First-principles data

Compound  System  Functional  Remark  Result
reaction AlH3(N(CH3)3)* → AlH3* + N(CH3)3* on Al/Ni-terminated NiAl(110) precovered with 12.8 Al per nm²  0.94 nm² cell  harmonic transition-state theory on r2SCAN+rVV10//rev-vdW-DF2  the same calculation in rev-vdW-DF2 missed its lab check on clean surfaces' barriers; only an estimate, as no saddle converged; may be too fast, as any rise to the separated fragments isn't counted  log10 of the rate constant of the forward reaction in s⁻¹ at 200 °C 6.5; log10 of the rate constant of the forward reaction in s⁻¹ at 300 °C 7.9; log10 of the rate constant of the forward reaction in s⁻¹ at 400 °C 8.9; common logarithm of the reaction probability per molecule striking the surface from the gas at 300 °C -0.1
the reaction CHNH* → CNH* + H* on Al/Sc-terminated Al3Sc(111)  -  harmonic transition-state theory on r2SCAN+rVV10//rev-vdW-DF2  the same calculation in rev-vdW-DF2 missed its lab check on barriers  log10 of the rate constant of the forward reaction in s⁻¹ at 200 °C -3.2; log10 of the rate constant of the forward reaction in s⁻¹ at 300 °C -0.2; log10 of the rate constant of the forward reaction in s⁻¹ at 400 °C 1.8; log10 kb (s⁻¹ per site, unit coverages) at 300 °C 3.1
the reaction Ti(N(CH3)2)2* + H* → Ti(N(CH3)2)* + HN(CH3)2* on Al-terminated γ-TiAl(110)  -  harmonic transition-state theory on RPBE//rev-vdW-DF2  may include the slab's own magnetism; the saddle is only one stage's, and another may be higher; DFT didn't follow the whole path  log10 of the forward rate constant in site⁻¹ s⁻¹ at 200 °C and unit coverages -1.9; log10 of the forward rate constant in site⁻¹ s⁻¹ at 300 °C and unit coverages 0.9; log10 of the forward rate constant in site⁻¹ s⁻¹ at 400 °C and unit coverages 2.8
surface reaction SiClN(C(CH3)(NCH(CH3)2))(CH(CH3)2)(ads) → SiN(C(CH3)(NCH(CH3)2))(CH(CH3)2)(ads) + Cl(ads) on δ-Ni2Si(100) with Ni termination (lattice parameters b < a < c)  -  harmonic transition-state theory on optB88-vdW//rev-vdW-DF2  the same calculation in rev-vdW-DF2 missed its lab check on barriers  log10 of the rate constant of the forward reaction in s⁻¹ at 200 °C 8.6; log10 of the rate constant of the forward reaction in s⁻¹ at 300 °C 9.3; log10 of the rate constant of the forward reaction in s⁻¹ at 400 °C 9.8
reaction step from Al(CH3)2* and MoBr4* to Al(CH3)2Br* and MoBr3* on the Mo(110) facet  -  harmonic transition-state theory on RPBE//rev-vdW-DF2  only an estimate, as no saddle converged; a reactant or product has no intact minimum  log10 of the forward rate constant in site⁻¹ s⁻¹ at 200 °C and unit coverages 1.3; log10 of the forward rate constant in site⁻¹ s⁻¹ at 300 °C and unit coverages 3.1; log10 of the forward rate constant in site⁻¹ s⁻¹ at 400 °C and unit coverages 4.4
fragmentation of surface-bound CHNH into CH and NH adsorbates on ZrSi2(021) (Si as the terminating layer, unit cell edges c < a < b)  -  harmonic transition-state theory on RPBE//rev-vdW-DF2  -  log10 of the rate constant of the forward reaction in s⁻¹ at 200 °C 3.4; log10 of the rate constant of the forward reaction in s⁻¹ at 300 °C 5.1; log10 of the rate constant of the forward reaction in s⁻¹ at 400 °C 6.2; log10 kb (s⁻¹ per site, unit coverages) at 300 °C -4.7
bond cleavage in SiI2CH3* yielding CH3* and SiI2* on a hexagonal MoSi2(10-11) surface terminated by Si atoms  -  harmonic transition-state theory on r2SCAN+rVV10//rev-vdW-DF2  the same calculation in rev-vdW-DF2 missed its lab check on barriers; the surface itself rearranges  log10 of the rate constant of the forward reaction in s⁻¹ at 200 °C -6.0; log10 of the rate constant of the forward reaction in s⁻¹ at 300 °C -2.6; log10 of the rate constant of the forward reaction in s⁻¹ at 400 °C -0.2; log10 kb (s⁻¹ per site, unit coverages) at 300 °C -6.3
splitting of chemisorbed CH3OH into adsorbed CH2OH and a hydrogen adatom on Si-terminated Mo3Si(110)  -  harmonic transition-state theory on optB88-vdW//rev-vdW-DF2  the same calculation in rev-vdW-DF2 missed its lab check on barriers; the barrier may be too low, as DFT didn't follow the whole path  log10 of the rate constant of the forward reaction in s⁻¹ at 200 °C -0.6; log10 of the rate constant of the forward reaction in s⁻¹ at 300 °C 1.7; log10 of the rate constant of the forward reaction in s⁻¹ at 400 °C 3.4; log10 kb (s⁻¹ per site, unit coverages) at 300 °C 5.5; common logarithm of the reaction probability per molecule striking the surface from the gas at 300 °C -8.4
Langmuir–Hinshelwood reaction of Ta(CH3O)2(NH)* with H* yielding Ta(CH3O)(NH)* and CH3OH* on N-terminated epsilon-TaN(10-11)  -  harmonic transition-state theory on optB88-vdW//rev-vdW-DF2  the same calculation in rev-vdW-DF2 missed its lab check on barriers; the saddle is only one stage's, and another may be higher; DFT didn't follow the whole path  log10 of the forward rate constant in site⁻¹ s⁻¹ at 200 °C and unit coverages -18.9; log10 of the forward rate constant in site⁻¹ s⁻¹ at 300 °C and unit coverages -13.1; log10 of the forward rate constant in site⁻¹ s⁻¹ at 400 °C and unit coverages -9.1; log10 kb (s⁻¹ per site, unit coverages) at 300 °C 4.1
reaction Ru(CO)4* → Ru(CO)3* + CO* on Al-terminated RuAl(100) precovered with 3.7 C2H5 per nm²  1.07 nm² cell  harmonic transition-state theory on rev-vdW-DF2  this method missed its lab check on clean surfaces' barriers; it may split as it lands; the layer rearranges into a higher form than its reference, and a lower one may exist; may be too fast, as any rise to the separated fragments isn't counted  log10 of the rate constant of the forward reaction in s⁻¹ at 200 °C 11.7; log10 of the rate constant of the forward reaction in s⁻¹ at 300 °C 11.8; log10 of the rate constant of the forward reaction in s⁻¹ at 400 °C 11.9
dissociation step *CH2CNC → *CH2C + *CN on the (0001) facet of Ru  -  harmonic transition-state theory on optB88-vdW//rev-vdW-DF2  the same calculation in rev-vdW-DF2 missed its lab check on barriers  log10 of the rate constant of the forward reaction in s⁻¹ at 200 °C 9.1; log10 of the rate constant of the forward reaction in s⁻¹ at 300 °C 9.9; log10 of the rate constant of the forward reaction in s⁻¹ at 400 °C 10.4; log10 kb (s⁻¹ per site, unit coverages) at 300 °C 1.9
cyclo[CCCH2CH2CHCHCHCH2]_ad + O_ad → cyclo[CCCH2CH2CCHCHCH2]_ad + OH_ad on the (211) surface of Rh  -  harmonic transition-state theory on RPBE//rev-vdW-DF2  -  log10 of the forward rate constant in site⁻¹ s⁻¹ at 200 °C and unit coverages -7.7; log10 of the forward rate constant in site⁻¹ s⁻¹ at 300 °C and unit coverages -4.2; log10 of the forward rate constant in site⁻¹ s⁻¹ at 400 °C and unit coverages -1.7; log10 kb (s⁻¹ per site, unit coverages) at 300 °C -0.4
the reaction Al(CH3CH(CH2)CH3)2* → Al(CH3CH(CH2)CH3)* + CH3CH(CH2)CH3* on Al/Rh-terminated RhAl(110)  -  harmonic transition-state theory on RPBE//rev-vdW-DF2  -  log10 of the rate constant of the forward reaction in s⁻¹ at 200 °C 9.2; log10 of the rate constant of the forward reaction in s⁻¹ at 300 °C 9.8; log10 of the rate constant of the forward reaction in s⁻¹ at 400 °C 10.2; log10 kb (s⁻¹ per site, unit coverages) at 300 °C 6.9
reaction (Cp)* → CHCHCHCHCH* on Si-terminated NbSi2(10-12)  -  harmonic transition-state theory on RPBE//rev-vdW-DF2  -  log10 of the rate constant of the forward reaction in s⁻¹ at 200 °C -3.2; log10 of the rate constant of the forward reaction in s⁻¹ at 300 °C -0.4; log10 of the rate constant of the forward reaction in s⁻¹ at 400 °C 1.5; common logarithm of the rate constant of the back reaction in s⁻¹ at 300 °C 0.6
dissociation of adsorbed SiH2Cl2 into adsorbed SiHCl2 and H on the Ni/Si-terminated NiSi(111) surface  -  harmonic transition-state theory on r2SCAN+rVV10//rev-vdW-DF2  the same calculation in rev-vdW-DF2 missed its lab check on barriers  log10 of the rate constant of the forward reaction in s⁻¹ at 200 °C 10.0; log10 of the rate constant of the forward reaction in s⁻¹ at 300 °C 10.3; log10 of the rate constant of the forward reaction in s⁻¹ at 400 °C 10.5; log10 kb (s⁻¹ per site, unit coverages) at 300 °C -1.9; common logarithm of the reaction probability per molecule striking the surface from the gas at 300 °C -2.0
dissociation of adsorbed H2O into adsorbed OH and H on the Al/Co-terminated CoAl(110) surface  -  harmonic transition-state theory on RPBE//rev-vdW-DF2  -  log10 of the rate constant of the forward reaction in s⁻¹ at 200 °C 7.7; log10 of the rate constant of the forward reaction in s⁻¹ at 300 °C 8.5; log10 of the rate constant of the forward reaction in s⁻¹ at 400 °C 9.0; log10 kb (s⁻¹ per site, unit coverages) at 300 °C 1.9; common logarithm of the reaction probability per molecule striking the surface from the gas at 300 °C -5.9